Calculated properties

[MACE-MPA-0 (machine-learned potential)] MgCd2ZnS4 (space group P3m1, trigonal): energy of formation = -0.86 eV/atom